| Formula | Symmetry | System | Theory | Remark | Result |
|---|---|---|---|---|---|
| α-cristobalite SiO2(101) with 4.9 single silanols per nm² | - | reaction O-H* + Ti(C5Me5)(OMe)3 → O-Ti(C5Me5)(OMe)2* + MeOH (first ligand exchange), 1.63 nm² cell | transition-state theory on HSE06-D3(BJ)//r²SCAN+rVV10 with a ωB97M-V cluster correction | r2SCAN+rVV10 missed its lab check on barriers | log10 surface reaction rate constant (s⁻¹, from the adsorbed state, 100 °C) 8.5; log10 surface reaction rate constant (s⁻¹, from the adsorbed state, 200 °C) 9.4; log10 surface reaction rate constant (s⁻¹, from the adsorbed state, 300 °C) 10.0; log10 surface reaction rate constant (s⁻¹, from the adsorbed state, 400 °C) 10.4 |
| N in place of O at the head-to-tail 90° domain wall on (101) in tetragonal PbTiO3 | - | charge -1, defect at (0.5, 0.5, 0) of the non-polar parent's cell, one defect per 89 Å² of wall | r²SCAN+rVV10 | not checked against measurements; a lower bound | total barrier to moving the same area of domain wall with no defect present 0.043 eV |
| ZnInGaO4 | R3m | Ag on In's site, ordered model, neutral, 2 unpaired electrons, 1e20 defects/cm³, averaged over directions | PBEsol (partly with r²SCAN force constants) + T-matrix and Boltzmann transport | the same calculation in r2SCAN missed its lab check; leaves out scattering by the defect's spin or reorientation; the change in the bonds probably reaches beyond the atoms calculated; the real, disordered material conducts heat much less well | LTC at 300 K with the defect modelled solely by its mass difference ΔM 22.7 W/(m·K); κ_lat at 300 K with the defect modeled as a pure force-constant perturbation 21.7 W/(m·K) |
| clean AlSb(110) | - | reaction Si2H6(g) → SiH3* + SiH3* (dissociative adsorption; SiH3 goes to the Sb atom and SiH3 to the Al atom) at two bonded surface atoms (bare Al and bare Sb), 1.61 nm² cell | transition-state theory on RPBE//r²SCAN+rVV10 | r2SCAN+rVV10 missed its lab check on barriers | common logarithm of the barrier-crossing frequency per free site, in s⁻¹, from the gas at 1 Torr and 400 °C -8.6; common logarithm of the barrier-crossing frequency per free site, in s⁻¹, from the gas at 1 Torr and 550 °C -6.7; common logarithm of the barrier-crossing frequency per free site, in s⁻¹, from the gas at 1 Torr and 700 °C -5.3 |
| uncoated rutile-phase GeO2(110) | - | ordered monolayer of the phosphonic acid C10H6F17O3P (R-PO(OH)2 → RPO3H* + H*, R = 1H,1H,2H,2H-perfluorodecyl, H* on a surface anion), areal density 2.8 nm⁻², 1-molecule supercell | rev-vdW-DF2 | this kind of calculation missed its lab check; sensitive to the slab's thickness; such tilts were far too large | polar angle of the tail axis measured from the substrate normal 43 degrees |
| HCOOH* → COOH* + H* step on the (10-15) facet of Ru precovered with 2.2 TMM per nm² | - | 1.35 nm² cell, tmm: trimethylenemethane | harmonic transition-state theory on optB88-vdW//rev-vdW-DF2 | the same calculation in rev-vdW-DF2 missed its lab check on clean surfaces' barriers; the layer has a lower arrangement that the search missed; the barrier may be too high, as the path starts above the reactants' lowest state; counts from the reactant's rearranged layer; the top may be too high, as its layer is in a higher form than the reactant's; the search may have missed a lower arrangement of the layer; any barrier to entering the layer is left out | log₁₀ of the reaction probability per gas-surface collision at 300 °C, without blocking by the layer 0.0 |
| amorphous In-Ga-Zn oxide (In:Ga:Zn = 1:3:2) | - | O atom (bonded to 2 Ga and 1 Zn at 1.91 to 2.01 Å), defect-free, quenched sample 8 | LAK on r²SCAN geometries | such values missed their lab check; a learned potential made the glass | ¹⁷O quadrupole coupling constant (C_Q) 3.37 MHz |
| formation of Cl⁻ and neutral AlCl2(thf) by DEA to AlCl3(thf) in the gas phase | - | thf: tetrahydrofuran | CCSD(T)//ωB97X-D3(BJ) | not checked against measurements | thermodynamic threshold energy at 0 K 1.87 eV |
| indium phosphide | - | bismuth atom occupying an indium lattice site (BiIn), μ_tot(q = +1) = 1 μB, μ_tot(q = 0) = 0 μB | r2SCAN | - | ΔQ in the one-dimensional configuration coordinate diagram (+1/0) 1.43 amu^½ Å; ΔR_max between charge states +1 and 0 0.06 angstrom |
| β-Si3N4(0001) (NH2: 6.0 nm⁻², NH: 6.0 nm⁻²) | - | band of the Si-N stretch of NH2 bonded to Si (one mode per cell) at the reacting site after the step N-H* + SiH3(NiPr2) → N-SiH3* + HNiPr2, lateral cell size 1.5 nm² | rev-vdW-DF2 | not checked against measurements; the product may have lower forms | surface-normal component of the infrared intensity per cell 20 km/mol |
| a single Zr adatom on W(100) | - | - | RPBE | the same calculation in r2SCAN+rVV10 missed its lab check on barriers | activation energy for adatom hopping along the easiest direction 1.184 eV; surface migration energy by the hopping mechanism, second easiest direction 1.291 eV |
| cyclo[CCHCHCHCHCH] adsorbed on Si-terminated tetragonal WSi2(112) precovered with 14.5 Si per nm² | - | 1.24 nm² cell | rev-vdW-DF2 | the surface itself rearranges; the layer rearranges into a lower form than its reference; the search may have missed a lower arrangement of the layer | Bader net charge Q_ads -0.66 e; work-function difference between the surface with and without the adsorbate -0.49 eV; maximum harmonic vibrational wavenumber of the adsorbate 3100 cm^-1 |
| formation of SiI2* and an adsorbed bromine atom from SiBrI2* on silicon-terminated C49-type TiSi2(021) (Miller indices for a < c < b) | - | - | harmonic transition-state theory on optB88-vdW//rev-vdW-DF2 | the same calculation in rev-vdW-DF2 missed its lab check on barriers; the surface itself rearranges; an adsorbate has partly split | log10(k_1/s⁻¹), forward step, T = 200 °C 9.2; log10(k_1/s⁻¹), forward step, T = 300 °C 9.9; log10(k_1/s⁻¹), forward step, T = 400 °C 10.4 |
| bare (111)-oriented copper surface | - | Ta atom (in C8H24N4Ta; bonded to 4 N, and to Cu of the surface) of the adsorbed product of the step Ta(NMe2)5 → Ta(NMe2)4* + NMe2*, adsorbed at an areal density of 1.14/nm² | PBEsol ΔSCF on r²SCAN+rVV10 geometries | not checked against measurements; the product may have lower forms; less sure for a transition metal in a compound | core-level Ta 4f7/2 binding-energy shift (relative to Ta bonded to 5 N in gaseous Ta(NMe2)5, after adding the adsorbate-free surface's work function) 0.62 eV |
| cleavage of the In-O bond of an In(OH)2(H2O)-OZn(OH)(H2O)2 model cluster (oxide of In, Ga, Zn or Sn, e.g. IGZO, ITO) by HF in water | - | 3 additional explicit water molecules, 1 M etchant, alternative to the lowest pathway found, incoming group binds to the metal first | r²SCAN-D4/SMD//B3LYP-D4 | this method missed its lab check; the metal has fewer neighbors than in many solids, so may react far more easily than its film; the metal may hold too few waters; ωB97M-V's barriers on metals are below measured ones; forms with a further bridge, which can be much lower, were left out | Gibbs free energy of activation ΔG‡ at 25 °C for the greatest climb from the reactants or any previously reached minimum 44.7 kJ mol⁻¹ |
| Ru(dmbd)(CO)3 adsorbed on Al/Ru-terminated RuAl(110) | - | dmbd: 2,3-dimethylbutadiene | rev-vdW-DF2 | some starts fell apart, so it may be short-lived | internal C-H bond length of the adsorbate 1.17 angstrom; longest Ru-C bond length in the adsorbate 2.42 angstrom; longest C–C bond in the adsorbed species 1.52 angstrom; longest C-O bond length in the adsorbate 1.25 angstrom |